| formula | symmetry | lab value | theory | remark | net spin moment [μB per atom] |
|---|---|---|---|---|---|
| Cr2F5 | C2/m | - | PBE | - | 0.00 |
| Tl2HgTe4 | I-42d | - | r²SCAN+rVV10 | - | 0.00 |
| Ba5CdSn3 | P63/mcm | - | r²SCAN | - | 0.00 |
| NiMnF6 | Fm-3m | NiMnF6 (LiSbF6 type, R-3): saturation moment per atom 0.569 μB (4.2 K, magnetization vs 1/H) | HSE06 | - | 0.62 |
| MgNiGeO4 | Imma | - | r²SCAN+U | - | 0.00 |
| IrAsI | P-3m1 | - | r²SCAN+D4 | - | 0.00 |
| V3O | C2/m | - | r²SCAN+rVV10 | - | 0.00 |
| PdAu2Cl4 | P-1 | - | r²SCAN+rVV10 | - | 0.00 |
| LiMnO2 | Cm | - | r²SCAN+U+rVV10 | - | 0.00 |
| V4BeSiSb2 | I4/mcm | - | r²SCAN | - | 0.00 |
| Ag2PtBr4 | Cmce | - | r²SCAN+rVV10 | - | 0.00 |
| LiNiCrO4 | Imma | - | r²SCAN+U | - | 0.43 |
| CrTi(BO3)2 | R-3 | - | r²SCAN+U | - | 0.00 |
| DyMn6Ge6 | P6/mmm | - | r²SCAN | 4f moments left out | 0.00 |
| NaZnPSe4 | I-4 | - | r²SCAN+rVV10 | - | 0.00 |
| Mg2RuZn | Fm-3m | - | r²SCAN | - | 0.00 |
| CsReF5 | C2/m | - | r²SCAN | - | 0.00 |
| TiAuAl | F-43m | - | r²SCAN | - | 0.00 |
| LiNbN2 | Pc | - | r²SCAN | - | 0.00 |
| Na3Mn2FeSb3 | Cmme | - | r²SCAN | - | 0.00 |
| LaF3 | P63/m | - | r²SCAN | - | 0.00 |
| Pu2RuAg | P4/mmm | - | PBE | - | 1.09 |
| GdFeSi | P4/nmm | saturation moment per atom 2.37 μB (PbFCl type) | r²SCAN | - | 1.80 |
| Cu3ZnAsO8 | R3m | - | r²SCAN | - | 0.00 |
| ZnBe2WN4 | P-42m | - | r²SCAN | - | 0.00 |
| TlNi3CoO8 | R-3m | - | r²SCAN+rVV10 | - | 0.00 |
| Ni5O6 | C2/m | - | r²SCAN+U | - | 0.00 |
| Pd2ZrGa | P63/mmc | - | PBE | - | 0.00 |
| KPtIn4 | P4/mmm | - | r²SCAN | - | 0.00 |
| LiSc3Mg3Si2 | P-62m | - | PBE | - | 0.00 |
| OsBr4 | Cmmm | - | r²SCAN | - | 0.00 |
| LuNi2Tl | Fm-3m | - | r²SCAN | - | 0.00 |